{"formula": "Cu in hcp Ru at the symmetric tilt grain boundary with boundary plane (10-11) and rotation axis [1-210]", "case": "substituting on the most compressed Ru site, one solute atom per 0.66 nm²", "xc": "r2SCAN", "remark": "this method missed its lab check", "dopant or impurity segregation energy, bulk Ru substitutional site as zero (negative if trapped) [eV]": -0.54}
{"formula": "amorphous InGaZnO_x (In/Ga/Zn molar ratio 3/2/1)", "case": "In atom (bonded to 6 O at 2.04 to 2.49 Å), defect-free, quenched sample 1", "xc": "LAK on r2SCAN geometries", "remark": "such values missed their lab check, which had only other elements; a learned potential made the glass", "¹¹⁵In quadrupolar coupling constant C_Q [MHz]": -353}
{"formula": "amorphous Si3N4 with 4.3 NH2 and 4.3 NH per nm²", "case": "reaction N-H* + MoO2Br2 → N-MoO2Br* + HBr, 1.16 nm² cell", "xc": "r2SCAN+rVV10", "remark": "not checked against measurements; its edge-sharing tetrahedra may be unusually reactive; one patch of a glass that a learned potential made; the adsorbed by-product has given its proton to another atom; the slab has a lower form", "ΔE_rxn (separated reactants → adsorbed products) [eV]": -1.47, "reaction energy for desorption of the gaseous product [eV]": 1.41}
{"formula": "monoclinic hafnium dioxide", "case": "Si-O pair (Si_Hf–O_i), charge -2, at a 3-fold site of O, C1 symmetry, local vibrational mode: the 2nd highest of 3", "xc": "HSE06 at r2SCAN's lattice", "remark": "its lab check passed, but had no case like this", "harmonic wavenumber ν̃ [cm-1]": 909}
{"formula": "cubic Y2O3", "sg": "Ia-3", "case": "Al on Y's site, in its lowest form at each charge", "xc": "HSE06", "remark": "the supercell may bias an open shell's anisotropy; not checked against measurements", "Fermi level above EV at which the stable charge state changes between +1 and 0, for a hydrostatic volume change of -1.5% [eV]": 0.844, "Fermi level above EV at which the stable charge state changes between +1 and 0, for a hydrostatic volume change of +1.5% [eV]": 0.892, "charge transition level ε(+1/0) relative to the VBM at -2% biaxial strain in the (001) plane, most favorable defect orientation [eV]": 0.847, "charge transition level ε(+1/0) relative to the VBM at +2% biaxial strain in the (001) plane, most favorable defect orientation [eV]": 0.842, "ε(+1/0) − E_VBM for the lowest-energy orientation under [110] uniaxial stress at -1% strain [eV]": 0.864, "ε(+1/0) − E_VBM for the lowest-energy orientation under [110] uniaxial stress at +1% strain [eV]": 0.850}
{"formula": "2×1-reconstructed Si(001), otherwise H-terminated", "case": "reaction Ge2H6(g) → GeH3* + GeH3* (dissociative adsorption) at the two atoms of one dimer (bare Ge and bare Ge), 2.36 nm² cell", "xc": "r2SCAN+rVV10", "remark": "not checked against measurements", "adsorption energy of the reactant before it reacts (negative values mean binding) [eV]": -0.50, "overall reaction energy, from the separated reactants to the product [eV]": -2.24}
{"formula": "gaseous GeMe2(NMe2)", "case": "name: (dimethylamido)dimethylgermanium", "xc": "binary-encounter-Bethe (BEB) theory on Hartree-Fock orbitals with an ωB97M-V threshold", "remark": "not checked against measurements", "electron-impact ionization rate constant (Maxwellian EEDF, Te = 2 eV) [m³/s]": 9.2e-16, "electron-impact ionization rate constant (Maxwellian EEDF, Te = 3 eV) [m³/s]": 5e-15, "electron-impact ionization rate constant (Maxwellian EEDF, Te = 5 eV) [m³/s]": 2.6e-14, "electron-impact ionization rate constant (Maxwellian EEDF, Te = 10 eV) [m³/s]": 1.2e-13}
{"formula": "amorphous InGaZnO_x (In/Ga/Zn molar ratio 3/1/2)", "case": "O atom (bonded to 3 In and 1 Zn at 1.92 to 2.25 Å), defect-free, quenched sample 6", "xc": "LAK on r2SCAN geometries", "remark": "such values missed their lab check; a learned potential made the glass", "¹⁷O NMR quadrupolar coupling parameter C_Q [MHz]": -1.90}
{"formula": "MoO2(NH3)Br adsorbed on Mo/N-terminated β-Mo2N(001)", "xc": "rev-vdW-DF2", "longest intra-adsorbate Mo-O bond length [Å]": 1.86}
{"formula": "ZrCl4 adsorption on clean P6_3mc ZnO(10-10)", "case": "coverage 0.75 per nm², intact", "xc": "r2SCAN+rVV10", "distortion energy of the surface on adsorption [eV]": 2.83, "adsorbate preparation energy [eV]": 3.82, "adsorbate-slab interaction energy, excluding deformation energies [eV]": -10.77, "adsorption energy contribution from nonlocal vdW correlation [eV]": -0.62, "zero-point vibrational energy difference upon adsorption [eV]": 0.04, "highest-frequency harmonic mode of the adsorbate [cm-1]": 311}
{"formula": "amorphous InGaZnO4 (cooled at 3 K/ps)", "case": "O atom (bonded to 2 In and 1 Zn; 3.56 Å from the defect) at an O vacancy holding one H (charge -1; as H on metal; the missing O was bonded to 1 In, 1 Ga and 2 Zn; nearest metals Ga at 1.2 Å, Ga at 1.7 Å, Ga at 2.8 Å, Zn at 3.0 Å and In at 3.3 Å)", "xc": "r2SCAN", "remark": "such values missed their lab check; a learned potential made the glass; it may ionize in a larger cell; metals trap two of the electrons, and in HSE06 such forms are almost never as stable as charge +1", "¹⁷O NMR quadrupolar coupling parameter C_Q [MHz]": 4.49, "ηQ": 0.30}
{"formula": "CsCl-type RuSi(110) slab with Ru/Si termination and a CO adsorbate layer", "case": "0.97 nm² cell", "xc": "rev-vdW-DF2", "work function Φ at 8.2 nm⁻² [eV]": 5.71, "mean net charge per adsorbate from Bader analysis, coverage 8.2 per nm² [e]": -0.19, "work function Φ at 9.3 nm⁻² [eV]": 5.62, "mean net charge per adsorbate from Bader analysis, coverage 9.3 per nm² [e]": -0.22, "work function Φ at 10.3 nm⁻² [eV]": 5.59, "mean net charge per adsorbate from Bader analysis, coverage 10.3 per nm² [e]": -0.25}
{"formula": "amorphous Ga-Zn oxide (Ga:Zn = 2:1)", "case": "O atom (bonded to 2 Ga and 2 Zn; 3.12 Å from the defect) at an O vacancy (charge 0; the missing O was bonded to 1 Ga and 2 Zn; nearest metals Zn at 1.3 Å, Ga at 1.8 Å, Zn at 2.8 Å, Ga at 3.0 Å and Zn at 3.1 Å)", "xc": "LAK on r2SCAN geometries", "remark": "such values missed their lab check; a learned potential made the glass; includes a lasting rearrangement of the glass", "¹⁷O NMR quadrupolar coupling parameter C_Q [MHz]": -2.68}
{"formula": "thermal ALD of IrAl on Al/Ir-terminated IrAl(110) from Ir(CH2CHCH2)3, then AlI3, then H2", "case": "doses: 10 Pa for 2 s then 100 Pa for 10 s then 100 Pa for 10 s, with 5 s purges", "xc": "a mean-field microkinetic model on optB88-vdW//rev-vdW-DF2 (worse than guessing on published processes)", "remark": "this model missed its lab check; the model has no sink for the precursor's carbon, so any that stays limits growth; no growth of IrAl; that may be false, as this functional puts deposition too far uphill", "net per-cycle Al growth at 100 °C [atoms/nm²]": 0.00, "net per-cycle Ir growth at 100 °C [atoms/nm²]": 0.00}
{"formula": "Y substituting for Hf paired with an O vacancy at the 180° domain wall on (100) in polar orthorhombic (Pca2₁) Hf0.5Zr0.5O2", "case": "with the tetragonal pattern kept and the polar layers in register, cations ordered in planes that alternate along c, charge +1, defect at (0, 0, 0) and (0.25, -0.25, 0.25) of the non-polar parent's cell, 3-fold O site, one defect per 51 Å² of wall, wall moving with oxygen staying in its cation tetrahedron", "xc": "r2SCAN+rVV10", "remark": "not checked against measurements; depends on the cell's width", "domain-wall propagation barrier in the absence of the defect, at equal wall area [eV]": 0.281}
{"formula": "2×1-reconstructed Ge(001), otherwise H-terminated", "case": "reaction SiH3* + H* → SiH2* + H2(g) (elimination from an adsorbed fragment; the group's H leaves with the other site's H) at neighbouring atoms of two dimers in one row (Ge-SiH3 and Ge-H), 2.56 nm² cell", "xc": "HSE06-D3(BJ)//r2SCAN+rVV10", "remark": "not checked against measurements; the path's product lies well above the lowest", "reaction energy including product desorption [eV]": 2.16, "reaction energy with products still adsorbed [eV]": 2.07, "energy cost of desorbing the gaseous product from the surface [eV]": 0.09}
{"formula": "hydrogen transfer from adsorbed Ta(NH2)F5 to the N-terminated ε-TaN(10-11) surface to form adsorbed Ta(NH)F5", "xc": "r2SCAN+rVV10//rev-vdW-DF2", "remark": "this method puts whole depositions too far uphill; a bond is so stretched that an adsorbate may be little more than its pieces", "ΔrE for separately adsorbed species [eV]": -1.33}
{"formula": "isolated neutral Na–Si diatomic system", "case": "lowest electronic state found, head-on collision, by centre-of-mass energy", "xc": "scalar-relativistic LDA", "remark": "not checked against measurements", "minimum interatomic separation R_min in a collision at 1000 eV [Å]": 0.3526, "minimum interatomic separation R_min in a collision at 3000 eV [Å]": 0.2169}
{"formula": "near-interface V_O, amorphous SiO2 on 1L MoS2", "case": "2.5 Å into the amorphous SiO2 from interface 1, total charge 0, reaction: Si-Si + H2 → Si-H + H-Si", "xc": "RPBE", "remark": "one path at one site in one model; not checked against measurements", "forward reaction barrier [eV]": 2.11, "ETS − EFS [eV]": 3.33, "energy change of the reaction (products minus reactants) [eV]": -1.22}
{"formula": "a-SiO2 slab with 4.1 surface OH per nm²", "case": "reaction Mo(CO)6 → Mo(CO)5* + CO at a full inhibitor layer of CF3COOH (bound by CF3COOH + OH* → C2O2F3* + H2O; 3.4 per nm²), less one molecule per cell,, 1.45 nm² cell, gas at 10 Pa", "xc": "transition-state theory on optB88-vdW//r2SCAN+rVV10", "remark": "not checked against measurements; one patch of a glass that a learned potential made; the slab has a lower form; with estimated vibrations", "Arrhenius activation energy of the reaction from the adsorbed state at 250 °C [eV]": 1.34, "log10[k(250 °C)/s⁻¹] for the adsorbed precursor state reacting": -0.7, "log10 kr (reverse reaction, kr in s⁻¹) at 250 °C": 8.0, "Ea for desorption of the gaseous product (Arrhenius, 250 °C) [eV]": 0.21, "base-10 logarithm of the product desorption rate constant in s⁻¹ at 250 °C": 11.5, "log10 of the reactive uptake coefficient at 250 °C": -10.3}
{"formula": "yttrium- and titanium-doped Pca2_1 HfO2 with the two dopants on 6.25% and 3.12% of the cation sites respectively and 1.56% of the O sites vacant for charge compensation", "case": "stress-free, one quasi-random Hf29Y2TiO63 cell", "xc": "r2SCAN+rVV10", "mean static dielectric constant at fixed strain": 22.0, "ε11^S (static, a = long axis)": 19.1, "ε22(0), electronic plus ionic, at fixed strain": 23.0, "εc at fixed strain (static, polar axis)": 24.0}
{"formula": "SiBrI2* dissociation into SiBrI* and I* on the Si-terminated C49-TiSi2(021) surface (a < c < b)", "xc": "harmonic transition-state theory on RPBE//rev-vdW-DF2", "remark": "the surface itself rearranges; an adsorbate has partly split; further bonds break past the saddle", "decadic logarithm of the forward rate coefficient in s⁻¹ at 200 °C": 11.3, "decadic logarithm of the forward rate coefficient in s⁻¹ at 300 °C": 11.5, "decadic logarithm of the forward rate coefficient in s⁻¹ at 400 °C": 11.6}
{"formula": "fcc Cu(111) / 3 atomic planes of hcp Ti(0001) / 7 atomic planes of N-terminated rock-salt TiN(111) / fcc Cu(111) junction", "case": "listed from the bottom up, matched at 13:9:9:13 surface cells, strained by up to 2.1%, each crystal's close-packed rows turned from the last one's by 14° then 0° then 14°, the two leads aligned", "xc": "r2SCAN", "remark": "an idealized interface", "TiN/upper Cu interfacial interlayer spacing [Å]": 1.75, "min. N-Cu interatomic distance, TiN/Cu (top interface) [Å]": 1.91, "min. Ti-Cu interatomic distance, TiN/Cu (top interface) [Å]": 2.75}
{"formula": "Ge(001)-(2×1)-H surface", "case": "reaction SiCl2(g) + H* → SiHCl2* (insertion in a surface bond) at a surface Sn atom next to Ge, 2.56 nm² cell", "xc": "rev-vdW-DF2//r2SCAN+rVV10", "remark": "not checked against measurements", "adsorption energy of the reactant before it reacts (negative values mean binding) [eV]": -0.72, "overall reaction energy, from the separated reactants to the product [eV]": -1.90}